Calculated properties

* cubic Dy$_{2}$O$_{3}$ [Ia$\bar{3}$], Mg$_\text{Dy}$, on the 8a site with 6 O neighbours at a mean 2.28 Å: DD-RSH-CAM displacement of the Mg atom from the lattice site (charge +3) 0.49 Å